Within r2SCAN+rVV10, Pca2₁ HfO2 with 6.25% La on cation sites, compensated by vacancies on 1.56% of O sites ((001) film at +2% biaxial strain, one quasi-random Hf30La2O63 cell) is found to have a mean polar displacement of the anions from their fluorite sites of 0.251 Å.